Simulation summary

Within r2SCAN, GaSiCN in P3m1 is found to have an E_f of -0.5 eV atom⁻¹.
Within r2SCAN, RbMn4O8 in Cm is found to have a cell volume per atom of 11 Å³ per atom.
Within r2SCAN+rVV10, the (1 1 0) facet of tetragonal AlNaTe2 in I4/mcm, #140 is found to have an IP of 4.1 eV.
Within Boltzmann equation in r2SCAN, with Mn's mass set to 28, MnGe3O8 in Cmmm (temperature: 300, mass of: Mn, mass: 28.0) (remark: without scattering by spins) is found to have a b-axis lattice thermal conductivity at room temperature (BTE, r2SCAN) with the atomic mass of one element changed of 30.74 W/m-K and a c-axis lattice thermal conductivity at room temperature from the Boltzmann transport equation in r2SCAN with the atomic mass of one element altered of 44.13 W/m-K.
monoclinic Al2Ag2Se3S in C2, #5 was studied in r2SCAN, where its calculated VBM–CBM gap equals 2.0 eV.
Within r2SCAN+U, Pt13V8O42 in C2/m is found to have an E_f of -1.4 eV atom⁻¹.
Within r2SCAN+rVV10, cubic Pd6TeS8 in Fm-3m, #225 is found to have a magnetic moment of 0.0 μB per atom.
AuHgCd in P3m1 was studied in r2SCAN+rVV10, where its plasma frequency along the a axis equals 7.56 eV, its plasma energy along the b direction equals 7.56 eV, its ωp,c equals 8.60 eV and its maximum plasma frequency over all directions equals 8.60 eV.
Within r2SCAN+rVV10, the (1 1 -1) facet of monoclinic ZnN2O2F4 in C2/m, #12 is found to have a surface energy per unit area of 0.4 J m-2.
Within r2SCAN, the (0 0 1) facet of orthorhombic IrCoMgS4 in Imma, #74 (without spin polarization) (remark: may be polar) is found to have a surface energy per unit area of 1.1 J m-2.
orthorhombic NbAgCs2Te4 in Fddd, #70 was studied in r2SCAN, where its E_f equals -0.9 eV atom⁻¹.
Within r2SCAN, Al8Si in I4/mmm is found to have a spectral width of the hyperbolic region of 0.00 eV, a chroma of 1, a CIELAB lightness of 95, an a* value of 0.00, a yellowness (b*) of -1 and a lowest principal plasma energy of 10.83 eV.
Within r2SCAN, PaOs3B in Pm-3m is found to have a ρ_calc of 18.12 g/cm3, an energy relative to competing phases of 15 meV/atom, a cohesive energy of the solid of 7.79 eV atom⁻¹ and a total DOS at the Fermi energy of 0.24 per eV per atom.
trigonal GeSiBr in P-3m1, #164 was studied in rev-vdW-DF2, where its cell volume per atom equals 26 Å³ per atom.
Cs3NiO2(O2) in P-1 was studied in r2SCAN+U, where its cell volume per atom equals 24 Å³ per atom.
Within r2SCAN, MnN in P63mc (remark: the magnetic order is undecided) is found to have a magnetic moment of 0.0 μB per atom.
Within r2SCAN+rVV10, the (201) surface of Tl3LaS3 in P21/m is found to have a surface energy per unit area of 0.2 J m-2.
Within linear response in r2SCAN, monoclinic TcZr8 in C2/m, #12 (spin-orbit: if heavy) is found to have a λe-ph of 0.68.
Within r2SCAN, rhombohedral CoBO3 in R-3c, #167 (temperature: 300, grain: 20) is found to have a r2SCAN-BTE phonon thermal conductivity at room temperature, maximised over all directions of 70.53 W/m-K, a Tr(κL)/3 of the isotopically pure material at room temperature (BTE, r2SCAN functional) of 69.13 W/m-K, a 4-phonon to total scattering rate ratio for heat-carrying modes (phonon BTE, r2SCAN, 300 K) of 2.2 %, a phonon mean free path at 50% cumulative lattice thermal conductivity at room temperature (BTE, r2SCAN) of 127.9 nm, an a-axis lattice thermal conductivity at room temperature (r2SCAN, phonon BTE) of 70.53 W/m-K and a κL along b at room temperature (r2SCAN, phonon BTE) of 70.53 W/m-K.
The (01-15) facet of rhombohedral Bi2CaNa4 in R-3m, #166 was studied in r2SCAN+rVV10, where its surface energy per unit area equals 0.5 J m-2.
BiSb4S8 in F-43m was studied in r2SCAN+rVV10, for the best-conducting or the mean polarisation (remark: above a zero of ε1 at 0.13 eV that is too damped to count), where its lowest plasmon energy (best-conducting or mean polarization) equals 0.64 eV.
tetragonal BiHf3 in I-4, #82 was studied in r2SCAN+rVV10, where its ρ_calc equals 13.51 g/cm3, its energy relative to competing phases equals 4 meV/atom, its cohesive energy of the solid equals 5.86 eV atom⁻¹ and its total DOS at the Fermi energy equals 0.59 per eV per atom.
triclinic Pb2In4Cd2Mn in P-1, #2 was studied in r2SCAN, where its E_f equals 0.0 eV atom⁻¹.
Within r2SCAN+U with the gap of HSE06, with independent particles, monoclinic Pd3Cu2O8 in C2/m, #12 is found to have an extinction coefficient κ of the film at a wavelength of 248 nm of 2.23 and a refractive index n of the film at 248 nm of 2.27.